CsPd4Sb12 in Im-3, no. 204 | DFT (r2SCAN) | density 7.55 g/cm³ | energy above competing phases 19 meV/atom | cohesive energy 3.09 eV/atom | states at Fermi level 0.53 per eV per atom